Calculated properties

We ran HSE on Si2AsP3O14 (space group No. 1) (remark: doubtful: it includes the strain energy of another functional's geometry) and found that its mixing enthalpy with respect to P21/c SiP2O7 and P21/c SiAs2O7 is 7.335 meV/atom.
When SiAsPO7 (space group No. 4) is calculated with HSE (remark: doubtful: it includes the strain energy of another functional's geometry), the mixing enthalpy with respect to P21/c SiP2O7 and P21/c SiAs2O7 is 5.395 meV/atom.